Calculated properties

Crystal; Symmetry; System; Functional; Remark; Ballistic conductance ratio G/G_clean (same crystallographic direction)
titanium disilicide; Fddd, orthorhombic; substrate-free layer, 1.24 nm thick, parallel to the (111) plane, with a the shortest axis and c the longest, 20 atomic layers, both faces Si-terminated and cut 0.28 Å above the next Si layer, with 4.4 Cl atoms/nm² adsorbed in an ordered layer on the top face, 300 K, current along [1-10]; PBEsol on rescaled r2SCAN geometries; "not checked against measurements; for the clean film: partly reconstructed from the ideal cut"; 0.916
niobium arsenide; I41md, tetragonal; substrate-free layer, 0.68 nm thick, parallel to the (112) plane, 6 atomic layers, unlike faces with the top one Nb-terminated, with 3.2 Cl atoms/nm² adsorbed in an ordered layer on the top face, 300 K, current along [11-1]; RPBE on rescaled r2SCAN geometries; "not checked against measurements; functionals differ widely on its moments; very sensitive to the Fermi level; for the clean film: very sensitive to the Fermi level"; 0.839
scandium trialuminide; Pm-3m, cubic; substrate-free layer, 0.71 nm thick, parallel to the (111) plane, 3 atomic layers, with 3.5 Cl atoms/nm² adsorbed in an ordered layer on the top face, 300 K, current along [1-21]; PBEsol on rescaled r2SCAN geometries; "not checked against measurements; for the clean film: very sensitive to the Fermi level"; 1.12
tantalum mononitride; P-6m2, hexagonal; substrate-free layer, 1.3 nm thick, parallel to the (0001) plane, 9 atomic layers, both faces Ta-terminated, with 6.7 H atoms/nm² adsorbed in an ordered layer on the top face, 300 K, current along [11-20]; PBEsol + non-self-consistent spin-orbit coupling on rescaled r2SCAN geometries; "not checked against measurements; a slightly lower magnetic state may exist; for the clean film: functionals differ widely on its moments"; 0.611